First-principles data

LDA run on Pb3SeTe2 (100) (Pmmn, no. 59), 8.9 Å film finished: electron affinity = 3.89 eV
r2SCAN run on NpI3 (0001) (P6_3/m, no. 176), 9.1 Å film (remark: not the ground state) finished: electron affinity = 4.41 eV
PBEsol run on ScCuOS (P4/nmm), (101) surface, 9.9 Å film finished: electron affinity = 3.24 eV
HISS run on Sb2Se3, tellurium atom occupying a selenium lattice site (site 1 of 2) in a sheet, 1 in 18 (remark: doubtful: the result may have an error that comes from the set-up or the analysis) finished: electron affinity = 3.71 eV
HSE12+SOC run on CsPdBr3 (C2/m), (010) surface, 16.1 Å film finished: electron affinity = 4.19 eV
HSE06 run on HgZn4S2Te3 (010) (Cm, no. 8), 4.1 Å film finished: electron affinity = 3.03 eV
HSE12 run on Ba2HgAsBi (100) (Cmc2_1, no. 36), 7.2 Å film finished: electron affinity = 2.49 eV
TASK run on Ga2Al3P5 (C2), (100) surface, 12.9 Å film finished: electron affinity = 4.15 eV
HISS run on TlInTiF6 (010) (Cm, no. 8), 12.1 Å film finished: electron affinity = 3.35 eV
PBEsol+D3 run on LiCN4H2O (P-1, no. 2), 2D sheet, 1 layer finished: electron affinity = 1.19 eV
r2SCAN+D4 run on InGaSSe (Cm, no. 8), 2D sheet, 3 layers (remark: doubtful) finished: electron affinity = 3.94 eV
PBEsol run on Pb5CdS6 (010) (C2/m, no. 12), 12.3 Å film finished: electron affinity = 3.48 eV
r2SCAN run on BeCuGaSe3 (Cm), (010) surface, 5.7 Å film finished: electron affinity = 4.26 eV
N12 run on RbCdInCl6 (11-20) (P312, no. 149), 13.3 Å film finished: electron affinity = 3.98 eV
PBEsol run on baryte (BaSO4), (001) surface, 3.6 Å film finished: electron affinity = 1.86 eV
rVV10 run on BiSBr (P2_1/m, no. 11), 2D sheet, 5 layers finished: electron affinity = 5.28 eV